First-principles data

* NiMg4O5 in P63/mmc, #194: r2SCAN+U formation energy -2.68 eV per atom
* BeCN2 in I-4m2, #119: r2SCANh, of the electrons alone, at long wavelengths birefringence 0.624, refractive index 1.847
* ordered PtSe0.25S0.75 in P2, #3: r2SCAN bulk modulus 151 GPa
* PdBi2 in Fm-3m, spin-orbit: if heavy: Allen and Dynes's formula (on r2SCAN's linear response, with PBEsol's spin-orbit correction) superconducting temperature by isotropic Eliashberg theory 0.3 K, superconducting temperature by anisotropic Eliashberg theory in r2SCAN, with any correction for spin-orbit coupling 0.3 K, coherence length without defects in r2SCAN, with any correction for spin-orbit coupling 2536 nm [measured: PdBi2 (phase not stated): superconducting temperature = 1.7 K (half of normal resistance lost)]